{"formula": "O7 Rb2 Zn6", "sg": "Pnnm", "xc": "r2SCAN+rVV10", "formation energy from the elements [eV per atom]": -1.6}
{"formula": "Cs1 Te4 Y1", "sg": "I4/mcm", "xc": "r2SCAN+rVV10", "theoretical E_gap [eV]": 0.3}
{"formula": "Pd9Zn9Si2", "sg": "P2/m", "xc": "DFT (r2SCAN)", "mass per unit volume [g/cm3]": 9.38, "E_hull (compound itself excluded from the hull) [meV per atom]": 57, "E_coh [eV per atom]": 3.45, "total density of states (TDOS) at EF [per eV per atom]": 0.23}
{"formula": "Al1 Cu1 Ga1 O4", "sg": "P4122", "xc": "r2SCAN+U", "largest site-resolved magnetic moment [Bohr magnetons]": 0.72, "saturation magnetization [T]": 0.00, "ferromagnetic stabilization energy relative to the lowest competing magnetic order [meV per magnetic atom]": -13.9}